Calculated properties

When In5AlP4Sb2 (space group P3m1, #156) is calculated with SevenNet-l3i5 (machine-learned potential), the arithmetic mean of the Voigt and Reuss shear moduli is 21.70 GPa, the isotropic Young's modulus in the Voigt–Reuss–Hill (VRH) scheme is 56.88 GPa, the elastic stiffness c11 is 80.47 GPa, the elastic stiffness c12 is 33.89 GPa, the elastic stiffness c13 is 30.86 GPa and the elastic stiffness c33 is 100.3 GPa.

When Ga2Al4N3As3 (space group P3m1, #156) is calculated with r²SCAN, the density of electronic states g(E) within roughly 0.4 eV on either side of the Fermi level is 0.061 states/eV per atom.

When In2Ga2BAs5 (space group I-4m2, #119) is calculated with r²SCAN, the calculated E_gap is 0.17 eV.

We ran PET-OMat-S (machine-learned potential) on CaCdSi (space group P63/mmc) and found that its arithmetic mean of the Voigt and Reuss shear moduli is 38.88 GPa, its isotropic Young's modulus in the Voigt–Reuss–Hill (VRH) scheme is 91.72 GPa, its elastic stiffness c11 is 127.9 GPa, its elastic stiffness c12 is 43.41 GPa, its elastic stiffness c13 is 21.94 GPa and its elastic stiffness c33 is 50.99 GPa.

When Ti2Pd2GeSi (space group R3m, #160) is calculated with WC, the reciprocal of the direction-averaged inverse hole effective mass is 0.869 m₀.

When EuTi2Ir2 (space group I4/mmm, #139) (on the lattice of CaTi2Ir2) is calculated with HSE12s, the net magnetic moment μ is 1.48 Bohr magnetons per atom.

When AlGa2NO7 (space group Cm, #8) is calculated with r²SCAN (remark: without LO-TO splitting), the ω_max(Γ) is 1396 cm^-1.

We ran LDA on TiTe2 (space group Fd-3m, #227) and found that its density of electronic states g(E) within roughly 0.4 eV on either side of the Fermi level is 0.521 states/eV per atom.

When YBO2S (space group Cmc21) is calculated with G0W0+BSE, the binding energy Eb of the lowest-energy direct exciton is 0.902 eV, the excitation energy of the lowest-lying bright excitonic state is 4.538 eV and the real part of the complex refractive index at 589 nm with excitonic effects is 1.952.

When Ga3AlSeTeS4 (space group Cm, #8) is calculated with r²SCAN, the V/N is 24.1 Å³/atom.

When Hf2Ta3Pt (space group R-3m) is calculated with r²SCAN, the V/N is 19.1 Å³/atom.

When Cd2Hg2SeTe3 (space group Pmm2, #25) is calculated with PBEsol, the formation energy is -0.29 eV atom⁻¹.

When SrZn2Al2 (space group P4/mmm, #123) is calculated with WC, the V/N is 20.0 Å³/atom.

We ran SevenNet-l3i5 (machine-learned potential) on Sn3TaC (space group Pm-3m) (remark: without LO-TO splitting) and found that its ω_max(Γ) is 438 cm^-1.

We ran SevenNet-0 (machine-learned potential) on YHfB4 (space group Immm, #71) and found that its arithmetic mean of the Voigt and Reuss shear moduli is 115.3 GPa, its isotropic Young's modulus in the Voigt–Reuss–Hill (VRH) scheme is 289.9 GPa, its Poisson's ratio from the Hill-averaged bulk and shear moduli is 0.257, its polycrystalline longitudinal sound velocity is 6.682 km/s, its polycrystalline transverse sound velocity is 3.821 km/s and its θD^el is 570.3 K.

We ran TM on Al4AsSbBi2 (space group P2/m, #10) (remark: doubtful: it includes the strain energy of another functional's geometry) and found that its formation energy is 0.09 eV atom⁻¹.